{"formula": "V4Nb2ZrHfGe4", "sg": "I4mm", "xc": "HSE06", "formation energy per atom [eV/atom]": -0.70}